First-principles data

| Compound | Symmetry | System | Theory | Result |
|---|---|---|---|---|
| cubic RhPt3 | Pm-3m, No. 221 | under 2 GPa pressure | PET-OMAD-S (machine-learned potential) | lowest ω_opt(Γ) (< 0 if imaginary) 136.4 cm-1 |
| GeSi5 | I-4m2 | at 1 GPa | DFT-PBEsol | lowest ω_opt(Γ) (< 0 if imaginary) 105.5 cm-1; lattice thermal conductivity (κxx + κyy + κzz)/3 at 300 K 54.49 W m-1 K-1; lattice contribution to the thermal conductivity normal to the c axis at 300 K 58.78 W m-1 K-1; direction-averaged lattice contribution to the thermal conductivity at 300 K with every element isotopically pure 59.50 W m-1 K-1 |
| orthorhombic Si7C | Pmm2, No. 25 | uniaxial strain ε = -2.4% along [010] | DFT (r2SCAN) | lowest ω_opt(Γ) (< 0 if imaginary) 134.2 cm-1 |
| Ba4PBiO | I4mm | +1.5% shear strain between [100] and [001] | DFT-PBEsol | lowest ω_opt(Γ) (< 0 if imaginary) 25.38 cm-1 |
| monoclinic Al2TeS4 | C2/m, No. 12 | - | r²SCAN+D3(BJ) | lowest ω_opt(Γ) (< 0 if imaginary) 51.57 cm-1 |
| Ir2Cu5 | C2/m | - | DFT (r2SCAN) | lowest ω_opt(Γ) (< 0 if imaginary) 98.33 cm-1 |
| tetragonal MgCaRb2Sb2 | P-4m2, No. 115 | - | DFT (r2SCAN) | lowest ω_opt(Γ) (< 0 if imaginary) 58.03 cm-1; orientationally averaged electronic relative permittivity εr,∞ 6.049; static refractive index n(0) averaged over directions 2.459 |
| tetragonal ordered InP0.75Sb0.25 | I-42m, No. 121 | - | N12 | lowest ω_opt(Γ) (< 0 if imaginary) 60.03 cm-1 |